At the DFT (r2SCAN) level, YSc2PbN (P4/mmm) (face: (0 0 1)) shows a share of the equilibrium shape on {001} of 26 %. At the r2SCAN0 level, ZnPdF$_{6}$ (#148) shows a net moment of 0.00 μB per atom. According to r2SCAN, under hydrostatic pressure, CoAlO$_{3}$ (#155) has a bulk modulus under hydrostatic pressure of 267 GPa. According to r2SCAN+U, CrMoO$_{4}$ (#14) has a bulk modulus of 230 GPa. At the DFT (r2SCAN) level, SrCu$_{2}$ThS$_{4}$ (#10) shows an energy of formation of -1.53 eV per atom. According to r2SCAN+rVV10, In$_{9}$AlSb$_{2}$As$_{8}$ (#81) has a volume of 28.6 Å³ per atom. According to DFT (r2SCAN), Hf3V2Si3 (P63/mcm) has a largest atomic moment of 1.06 μB, a magnetisation of 0.00 T, a size of the spin polarisation at Fermi level of 0.00 % and a lead of parallel spins over the best other order of -41 meV per magnetic atom. According to r2SCAN+rVV10, the (211) surface plane of Ga$_{2}$SiTe (#122) has a surface energy of 0.84 J/m². At the DFT (r2SCAN) level, the (001) surface plane of BaSc$_{4}$Ir$_{3}$Cu (#129) shows a surface energy of 0.17 J/m². According to r2SCAN+rVV10, Bi$_{4}$Te$_{5}$S (#8) has a shear modulus of 18 GPa and a Young's modulus of 45 GPa. At the G₀W₀@r2SCAN level, KAlTe$_{2}$ (#43) (against: water) shows a calculated band gap by G0W0 of 3.66 eV. At the PBEsol's harmonic phonons, and in part a learned potential's expansion of a structure that it relaxed and DFT didn't level, KSrSiTe$_{3}$ (#12) shows a zero-point shift of the gap of -110 meV, a shift of the gap at 300 K from the static crystal's of -263 meV and a change of the gap with temperature near 300 K of -0.682 meV/K. According to r2SCAN+rVV10, HgCd$_{3}$Te$_{4}$ (#38) has a volume of 36.5 Å³ per atom. According to DFT (r2SCAN), the (110) surface of Na4Pd7Ga6 (Im-3m) has a surface energy of 0.93 J/m². According to r2SCAN+U, Sr7Cu16SnO24 (Pmm2) has a calculated band gap of 1.02 eV. According to hybrid DFT (HSE06), MgZnS$_{2}$ (#33) has a calculated least direct gap of 3.97 eV, a density of 2.99 g/cm³ and an energy above competing phases of 14 meV/atom. According to r2SCAN+rVV10, the (100) surface plane of IrTe$_{3}$ (#204) has a work function of 4.94 eV. At the DFT (r2SCAN) level, the (211) surface plane of BaSrGaTaO$_{6}$ (#216) shows a surface energy of 1.41 J/m². At the r2SCAN+U level, Sr$_{4}$MnTiO$_{8}$ (#65) shows a density of 5.23 g/cm³ and an energy above competing phases of -11 meV/atom. At the hybrid DFT (HSE06) level, K$_{2}$PdP$_{2}$ (#63) shows a calculated band gap of 1.78 eV. At the DFT (PBEsol) level, ZrWMo (Imma) shows a volume of 18.0 Å³ per atom. According to r2SCANh, Pr3CBr5 (C2/m) has a volume of 31.0 Å³ per atom. According to hybrid DFT (HSE06), GdYFe$_{2}$O$_{6}$ (#26) (remark: the magnetic order is undecided) has a largest atomic moment of 6.86 μB, a magnetisation of 0.00 T and a lead of parallel spins over the best other order of -132 meV per magnetic atom. At the DFT (r2SCAN) level, an interstitial C atom in ScNi$_{4}$Sn (#216) shows a binding energy of one added C atom of -1.56 eV, a volume that one added C atom takes up of 10.2 Å³ and a change of the cell's net moment with one C atom added of 2.12 μB. According to r2SCAN+rVV10, Zr8TiNbZn2Sb4 (C2) has a density of 7.42 g/cm³, an energy above competing phases of 68 meV/atom, a cohesive energy of 5.23 eV/atom and a states at Fermi level of 0.56 per eV per atom. According to DFT (PBEsol), La$_{2}$PF$_{2}$ (#164) has a shear modulus of 41 GPa and a Young's modulus of 107 GPa. At the r2SCAN+U level, FeAlGe$_{2}$O$_{7}$ (#2) shows a largest atomic moment of 3.86 μB, a magnetisation of 0.00 T and a lead of parallel spins over the best other order of -20 meV per magnetic atom. At the DFT (r2SCAN) level, Re$_{2}$RuC (#187) shows a calculated band gap of 0.00 eV. According to r2SCANh, Cu$_{12}$Hg$_{5}$InSn$_{5}$BSe$_{18}$S$_{6}$ (#1) has an energy of formation of -0.37 eV per atom. According to DFT (r2SCAN), Mn$_{4}$AlSn$_{2}$Sb$_{2}$ (#10) has a volume of 20.5 Å³ per atom. According to DFT (r2SCAN), RbYP$_{4}$O$_{12}$ (#14) has a net moment of 0.00 μB per atom. At the r2SCAN+U+rVV10 level, Y$_{2}$Mo$_{2}$O$_{7}$ (#88) shows a shear modulus of 93 GPa and a Young's modulus of 241 GPa.